According to GGA-PBEsol, a single Cr adatom at an A step (with a square microfacet) of Pt(111) has a nearest-neighbour distance to Pt at the foot of the step of 2.46 Å, a Bader charge at the step's foot of 0.98 e and a magnitude of the Hirshfeld spin moment at the step's foot of 3.09 μB.